Calculated properties

Formula, Symmetry, Theory, Remark, Highest Γ-point phonon frequency [cm^-1]
MoAgCl6, No. 148, GGA-PBEsol, without LO-TO splitting, 355